First-principles data

compound & space group & system & functional & remark & result \\
\hline
Pd2Si (palladium silicide) & P-62m & unsupported 1.25-nm-thick nanosheet with (0001) faces, made, 7 atomic layers, both faces Pd/Si-terminated and cut 1.75 Å above the next Pd/Si layer & PBEsol + non-self-consistent spin-orbit coupling on rescaled r2SCAN geometries & - & electronic density of states at the Fermi energy, N(EF) 0.108 states/(eV atom) \\
Ni2Si & Pnma & Rh migration by the vacancy mechanism, on Ni's site, paired with a vacancy of Ni, axes b < a < c, rich limits set by the pure elements or spontaneous vacancies, ignoring other compounds & DFT (r2SCAN) & this method missed its lab check; diffusion in real samples may be far faster & Ea for diffusion, equilibrium cv, Ni-rich 2.30 eV; Ea for diffusion, equilibrium cv, Si-rich 1.51 eV \\